Computed values

PBEsol run on W3MoO12 (space group Pmm2), -0.8% biaxial strain in the (001) plane (remark: without LO-TO splitting) finished: highest zone-center phonon frequency = 1052 cm⁻¹
SevenNet-0 (machine-learned potential) run on L10 PtNi (space group P4/mmm) (remark: without LO-TO splitting) finished: highest zone-center phonon frequency = 221 cm⁻¹
PET-OMat-S (machine-learned potential) run on CGeSn2Ti4 (space group Pm) (remark: without LO-TO splitting) finished: highest zone-center phonon frequency = 564 cm⁻¹
PET-MAD-S 1.6 (machine-learned potential) run on HfWN (space group Cm) (remark: without LO-TO splitting) finished: highest zone-center phonon frequency = 652 cm⁻¹
MACE-MPA-0 (machine-learned potential) run on GeO4Si (space group Cmmm) (remark: without LO-TO splitting) finished: highest zone-center phonon frequency = 859 cm⁻¹
PBEsol run on AsLiMg (space group Pnma) (remark: without LO-TO splitting) finished: highest zone-center phonon frequency = 397 cm⁻¹
PBEsol run on CIn (space group P63mc), at the lattice parameters of InN (remark: without LO-TO splitting) finished: highest zone-center phonon frequency = 595 cm⁻¹
MACE-MPA-0 (machine-learned potential) run on Al6CuIr (space group P-6m2) (remark: without LO-TO splitting) finished: highest zone-center phonon frequency = 395 cm⁻¹